Simulation summary

We ran transition-state theory on HSE06-D3(BJ)//r2SCAN+rVV10 on the reaction Ru(dmbd)(CO)3 → RuC9H10O3* (in which the surface's O-H bond parts; Ru(dmbd)(CO)3 = tricarbonyl(2,3-dimethylbutadiene)ruthenium) on ($\bar{1}$11) facet of monoclinic HfO$_{2}$ bearing 2.3 terminal and 2.3 bridging hydroxyl (OH) groups per square nanometer (1.31 nm² slab cell, gas phase at 10 Pa) (remark: r2SCAN+rVV10 missed its lab check on sticking probabilities; the product can fall back, so it assumes a further step that takes 1 s) and found that its base-10 logarithm of the per-site net rate in s⁻¹ at 150 °C, assuming no competing reactions is -5.0, its base-10 logarithm of the per-site net rate in s⁻¹ at 250 °C, assuming no competing reactions is -7.2, its base-10 logarithm of the per-site net rate in s⁻¹ at 350 °C, assuming no competing reactions is -8.7 and its base-10 logarithm of the per-site net rate in s⁻¹ at 450 °C, assuming no competing reactions is -9.7.

We ran r2SCAN+rVV10 on the reaction O-H* + Ru(tmm)(CO)3 → O-Ru(CO)3(tmm·H)* (Ru(tmm)(CO)3 = tricarbonyl(trimethylenemethane)ruthenium) at a full inhibitor layer of (dimethylamino)dimethyl(3,3,3-trifluoropropyl)silane (bound by SiMe2(C2H4CF3)(NMe2) + H* → SiC5H10F3* + C2H7N; 2.1 per nm²) on amorphous SiO$_{2}$ surface bearing 4.1 OH groups per nm² (1.45 nm² supercell) (remark: not checked against measurements; from a constrained structure, not a true saddle; one patch of a glass that a learned potential made; the slab has a lower form) and found that its transition-state energy referenced to the reactants at infinite separation is 0.95 eV, its activation barrier from the adsorbed state is 1.59 eV and its ΔE‡ shift of the TS level by the inhibitor (inhibited − uninhibited, best site on each) is 0.78 eV.

We ran transition-state theory on optB88-vdW//r2SCAN+rVV10 on bis(acetylacetonato)dioxomolybdenum adsorbed on bare TiN(100) (1.78 nm² cell, gas at 10 Pa) (remark: not checked against measurements; crowded by its periodic images; the adsorbed molecule has a nearly broken bond) and found that its base-10 logarithm of the equilibrium fractional coverage of the intact adsorbate at 250 °C, without reactions is 0.0.

We ran rev-vdW-DF2//r2SCAN+rVV10 on the reaction RuO4 → RuO4* (between the inhibitors) at a full inhibitor layer of butanoic acid (bound by nPrCOOH → C4H7O2* + ½ H2; 6.3 per nm²), less one molecule per cell, on clean ruthenium (0001) surface (1.57 nm² supercell) (remark: not checked against measurements; the adsorbed precursor is ionized, so this holds only at about one per cell; the inhibitors move aside, over an unknown barrier; the top may be a constrained point on the way into the layer) and found that its activation barrier from the adsorbed state is 0.82 eV.